Formula	Space group	Functional	Density of states N(E) averaged over approximately EF ± 0.2 eV [states/eV per atom]
CuAgGaBO4	I-4	PBEsol	0.515